AgB₃O₅ [No. 33] / r²SCAN / electric field gradient V_zz at Ag -5.39 ×10²¹ V/m² / asymmetry parameter of the electric field gradient at Ag 0.20
niobium indium carbide MAX phase [No. 194] / r²SCAN / absorptive part of the interband relative permittivity at 0.5 eV 23 / absorptive part of the interband relative permittivity at 0.75 eV 25 / absorptive part of the interband relative permittivity at 1 eV 41 / absorptive part of the interband relative permittivity at 1.25 eV 20 / absorptive part of the interband relative permittivity at 1.5 eV 14 / absorptive part of the interband relative permittivity at 2 eV 17
Sc3MgGa12 [P4/mmm] / r²SCAN / formation energy -0.38 eV/atom
Tl₂RhF₈ [No. 12] / r²SCAN / DOS at E_F with SOC 0.22 per eV per atom
BaCaF₄ [No. 123] / r²SCAN / hydrostatic pressure coefficient of the energy gap 19.4 meV/GPa / computed bandgap volume deformation potential α_V -1.37 eV / computed slope of the minimum direct gap vs. ln(V/V_0) -2.29 eV / bulk modulus 71.0 GPa
HfZr₂Rh [No. 63] / r²SCAN / Hf-5d N(E_F) per eV per Hf atom 0.99 / Zr-4d N(E_F) per eV per Zr atom 1.01 / Rh-4d N(E_F) per eV per Rh atom 0.33
K₂Ag₂SnSe₄ [No. 13] / r2SCAN + spin-orbit coupling / electronic band gap at the r2SCAN+SOC level 1.27 eV; vs lab value: K2Ag2SnSe4 (monoclinic): band gap 1.8 eV (single crystal)
Mn5CrO12 [C2/m] / HSE06 / computed band gap 2.12 eV